P segregant at the Σ11 (113)[1-10] STGB in fcc Ag, replacing the most tightly squeezed silver atom, one solute atom for every 0.70 nm² by r²SCAN (remark: this method missed its lab check) -> solute segregation energy, referenced to a substitutional site in bulk Ag (negative values favour segregation) 0.09 eV